DFT results

Within r²SCAN+U, CaMnO3 [Cmcm] is found to have a saturation magnetisation μ_0M_s of 0.68 T.

Within DFT-r2SCAN, cubic Ra$_{2}$ScIrO$_{6}$ [#225] is found to have an ε′(633 nm) of 6.1 and an imaginary part of the dielectric constant at a wavelength of 633 nm of 2.7.

monoclinic Na$_{3}$MnCr$_{2}$S$_{6}$ [#12] was studied in DFT-r2SCAN, where its saturation magnetisation μ_0M_s equals 0.54 T.

Within r²SCAN+rVV10, triclinic Tl$_{2}$HgPaBr$_{6}$ [#1] is found to have an energy separation between the spin-up and spin-down valence band maxima of 1.55 eV and an E$_{CBM}$(opposite spin) − E$_{CBM}$ of 0.41 eV.